{"formula": "the reaction WOF4* → WOF3* + F* on Si-terminated tetragonal WSi2(112) precovered with 18.5 W per nm²", "case": "1.24 nm² cell", "xc": "RPBE//rev-vdW-DF2", "remark": "the layer is metastable; only an estimate, as no saddle converged; the top lies below the separated reactants or products", "ETS relative to the gas-phase reactant [eV]": -4.16}
{"formula": "Hf2Si", "sg": "I4/mcm", "case": "randomly placed Hf vacancies, 6.2 per 100 lattice sites, or 9% of the Hf sites, atoms at rest, averaged over directions", "xc": "LDA + Kubo-Greenwood on PBEsol geometries", "remark": "not fully relaxed", "residual resistivity ρ0 [μΩ-cm]": 149, "ρ_res/c (c = defect concentration) [μΩ cm per % of sites]": 24}
{"formula": "amorphous In-Ga-Zn oxide (In:Ga:Zn = 1:3:6)", "case": "O atom (bonded to 2 In and 2 Zn; 2.58 Å from the defect) at an O vacancy with one H 2.3 Å away (charge -1; as H on metal; the missing O was bonded to 1 Ga and 3 Zn; the metals nearest to the vacant site are Ga at 1.5 Å, Zn at 1.7 Å, Zn at 1.7 Å, Zn at 2.6 Å and In at 3.4 Å)", "xc": "r2SCAN meta-GGA", "remark": "such values missed their lab check; a learned potential made the glass; metals trap two of the electrons, and in HSE06 such forms are almost never as stable as charge +1", "¹⁷O C_Q [MHz]": -1.53, "η (EFG)": 0.36}
{"formula": "gaseous AlMe(tBu)", "case": "name: (tert-butyl)(methyl)aluminium", "xc": "G0W0@ωB97X-D3(BJ)//ωB97X-D3(BJ)", "remark": "not checked against measurements", "binding energy of occupied level 13, counted from the highest, with levels of like energy grouped [eV]": 22.0, "binding energy of occupied level 14, counted from the highest, with levels of like energy grouped [eV]": 22.2, "binding energy of occupied level 15, counted from the highest, with levels of like energy grouped [eV]": 25.0}
{"formula": "H2 adsorbed on Mo(321) precovered with 10.8 O per nm²", "case": "1.11 nm² cell", "xc": "rev-vdW-DF2", "minimum adsorbate–surface H–Mo distance [angstrom]": 1.99}
{"formula": "amorphous ternary oxide containing indium and zinc in a mole ratio of 1 to 5", "case": "O atom (bonded to 1 In and 3 Zn; 3.94 Å from the defect) at an O vacancy holding one H (charge +1; as H on metal; the missing O was bonded to 1 In and 3 Zn; nearest metals Zn at 2.1 Å, Zn at 2.2 Å, Zn at 2.4 Å, In at 2.4 Å and Zn at 3.1 Å)", "xc": "r2SCAN meta-GGA", "remark": "such values missed their lab check; a learned potential made the glass; the sign means little, as η is near 1", "¹⁷O C_Q [MHz]": 2.80, "η (EFG)": 0.94}
{"formula": "rutile TiO2", "sg": "#136", "case": "Cr_Ti, charge +1, spin 1/2, about C1 symmetry, nucleus: O with 1 Cr at 1.62 Å and 2 Ti at 2.22 Å, 1.62 Å from the atom with the most spin", "xc": "HSE06 hybrid DFT", "oxygen-17 hyperfine interaction tensor eigenvalue closest to zero [MHz]": 2.02, "intermediate-magnitude principal value of the ¹⁷O hyperfine tensor [MHz]": 8.41, "¹⁷O principal hyperfine coupling constant (largest in magnitude) [MHz]": 27.5, "core-polarization contribution to the ¹⁷O isotropic hyperfine coupling constant [MHz]": -20.1}
{"formula": "ClF3 on non-crystalline HfO2 with 6.7 F per nm²", "case": "coverage 0.84 per nm², reacted: split into F2Cl (on Hf) and F (on Hf), 1 Cl-F bond opened", "xc": "HSE06-D3//r2SCAN+rVV10", "remark": "not checked against measurements; one small patch, and a learned potential made the glass; the surface is metastable, as it has a lower form; other products may be lower", "reaction energy for chemisorption from the gas, with reaction at the surface (negative = exothermic) [eV]": -2.66}
{"formula": "Mn at the coincidence interface of Mo(110) with N-terminated WC-type TaN(0001)", "case": "one solute atom per 1.05 nm², matched at 15:14 surface cells, rotated by 0.4°, TaN strained by 1.4% and -0.7%", "xc": "RPBE", "remark": "the same calculation in r2SCAN missed its lab check; an idealized interface, with no sites tried inside the TaN; the fracture surfaces are metastable", "solute-induced change in the work of separation per solute atom in the Rice-Wang model, solute on the Mo side after fracture (negative = embrittling) [eV]": -0.55}
{"formula": "amorphous In-Ga oxide (In:Ga = 3:1)", "case": "Ga atom (bonded to 6 O; 3.88 Å from the defect) at an O vacancy holding two H (charge 0; as two H on metals; the missing O was bonded to 4 In; nearest metals In at 2.2 Å, In at 2.2 Å, In at 2.2 Å, In at 2.4 Å and In at 3.7 Å)", "xc": "HSE06 on r2SCAN geometries", "remark": "such values missed their lab check; a learned potential made the glass", "⁷¹Ga quadrupolar coupling constant C_Q [MHz]": 13.4}
{"formula": "Si(100)-(2×1), with one H on each dimer atom", "case": "etch step (*Si)2(*SiH)Si(NH2) + HCl(g) → (*Si)2SiCl(NH2) + *SiH2 (HCl breaking the Si-Si dimer bond), 1.18 nm² cell", "xc": "r2SCAN+rVV10", "remark": "this method missed its lab check on barriers; a higher saddle may lie on the way; a proton is already shared or passed in the adsorbed state", "Ea (from the adsorbed state) [eV]": 1.39}
{"formula": "a-In–Ga–Zn–O with cation ratio In:Ga:Zn = 3:2:1", "case": "O atom (bonded to 1 In, 1 Ga and 1 Zn; 3.96 Å from the defect) at interstitial H (charge +1; as a hydroxyl; nearest metals Zn at 2.3 Å, Ga at 2.4 Å, In at 2.6 Å, Ga at 3.0 Å and In at 3.0 Å)", "xc": "r2SCAN meta-GGA", "remark": "not checked against measurements; a learned potential made the glass; without the cell's charged background, about 0.2 eV higher per unit of positive charge; with the core hole its sign may differ", "initial-state chemical shift of the O 1s binding energy from its mean in the defect-free film [eV]": -0.01, "change in the atom's initial-state O 1s binding energy on introducing the defect [eV]": -0.01}